Calculated properties

## AlTi2 (space group No. 194)
HSE results
calculated energy band gap: 0.00 eV

## SrBaSi (space group P42/mmc)
LDA results
formation energy from the elements: -0.33 eV atom⁻¹

## ZrLu2Mg2 (space group No. 139)
PET-OMAD-S (machine-learned potential) results
cell volume per atom: 24.4 Å³/atom

## ordered Mg0.2Cd0.8O (space group No. 82)
HSE results
calculated direct band gap: 1.626 eV

## Sc4Ta4Sn3Ge (space group I4mm)
HSE12s+SOC results
calculated energy band gap: 0.00 eV

## Sr2MnO2Cl2 (space group I4/mmm)
optB86b-vdW results
remark: doubtful: it includes the strain energy of another functional's geometry
formation energy from the elements: -2.48 eV atom⁻¹

## Al2GaP2N (space group No. 44)
GGA-PBEsol results
lowest zone-center optical phonon frequency (negative if imaginary): 105.1 cm^-1

## Al2Ga2InN5 (space group No. 44)
PET-OMAD-S (machine-learned potential) results
θD^el: 599.8 K